[LDA] a (111) superlattice of perovskite BaTiO3 and BaSnO3, 1 and 1 cation planes in turn, stress-free, space group Fm-3m, pseudocubic axes a ≤ b ≤ c (remark: not checked against measurements): lattice constant a = 4.010 Å, lattice constant b = 4.010 Å, lattice constant c = 4.010 Å, volume per formula unit = 64.49 Å³, mean bond angle at the anions that join octahedra = 180.0 degrees
[PBEsol] layered hexagonal phase of Al0.67Sc0.33N containing calcium at 8.33% and hafnium at 8.33% of the cation sites, constrained to stay flat, stress-free, one quasi-random Al24Sc16Hf4Ca4N48 cell (remark: not checked against measurements): lattice constant a = 3.524 Å, lattice constant c = 4.383 Å